{"formula": "RbAuBr4", "sg": "P21/c", "xc": "DFT-HSE06", "optical permittivity ε_opt": 3.93, "refractive index": 1.98, "optical anisotropy Δn": 0.202, "reflectance in the transparent region below the gap": 0.108, "optical polarizability [Å³ per formula unit]": 23.1, "measured": "RbAuBr4 (phase not stated): refractive index = 2.16 (at 589 nm, greatest principal value)"}
{"formula": "In2Mg3Se6", "sg": "R3, #146", "xc": "r2SCAN+rVV10 and r2SCAN", "remark": "signs depend on the cell's orientation", "piezoelectric stress coefficient e11 [C/m2]": -0.01, "piezoelectric stress coefficient e14 [C/m2]": 0.02, "piezoelectric stress coefficient e15 [C/m2]": -0.15, "piezoelectric stress coefficient e22 [C/m2]": 0.00, "piezoelectric stress coefficient e31 [C/m2]": -0.23, "piezoelectric stress coefficient e33 [C/m2]": 0.36}
{"formula": "PtTe", "sg": "R-3m", "xc": "r2SCAN+rVV10", "highest phonon frequency ω_max [cm^-1]": 183, "phonon band center [cm^-1]": 123, "equivalent Debye temperature for the first phonon frequency moment [K]": 237, "largest gap in the phonon spectrum [cm^-1]": 30, "zero-point vibrational energy [meV/atom]": 23.0, "specific heat at constant volume at 298 K [J g⁻¹ K⁻¹]": 0.149}
{"formula": "perovskite yttrium scandate", "xc": "DFT-r2SCAN", "highest polar LO phonon frequency [cm^-1]": 705}
{"formula": "Sc3AlO6", "sg": "R-3", "case": "at 600 K", "xc": "DFT-r2SCAN", "percentage ratio of third-order to harmonic forces under classical thermal sampling": 18, "Γ_4ph as a percentage of Γ_total for heat-carrying phonons": 5, "off-diagonal contribution to lattice thermal conductivity in percent": 14}
{"formula": "Cr2Ta", "sg": "Fd-3m, #227", "xc": "DFT-r2SCAN", "vibrational free energy F_vib at T = 50 K [meV/atom]": 39, "vibrational free energy F_vib at T = 100 K [meV/atom]": 37, "vibrational free energy F_vib at T = 200 K [meV/atom]": 23, "vibrational free energy F_vib at T = 298 K [meV/atom]": -2, "vibrational free energy F_vib at T = 600 K [meV/atom]": -117, "vibrational free energy F_vib at T = 1000 K [meV/atom]": -330}
{"formula": "2H-MoSeS", "sg": "P63mc", "xc": "DFT-HSE06", "optical permittivity ε_opt": 12.0, "refractive index": 3.47, "optical anisotropy Δn": 1.430, "reflectance in the transparent region below the gap": 0.305, "optical polarizability [Å³ per formula unit]": 10.9}
{"formula": "MoCaN3", "sg": "C2/m, #12", "case": "conduction electrons", "xc": "r2SCAN+SOC", "remark": "The undoped crystal's own electrons and holes change the coefficient by 10 μV/K or more up to 10¹⁹ per cm³ at 900 K, and the second set's often at heavier doping and lower temperature too. Those values hang on the gap, and on giving electrons and holes the same relaxation time. r2SCAN usually makes a gap too narrow. HSE06 gives these bands a gap of 1.73 eV", "(S²σ/τ)_max at T = 300 K [×10¹⁰ W/(m K² s)]": 25, "(S²σ/τ)_max at T = 600 K [×10¹⁰ W/(m K² s)]": 35, "(S²σ/τ)_max at T = 900 K [×10¹⁰ W/(m K² s)]": 36}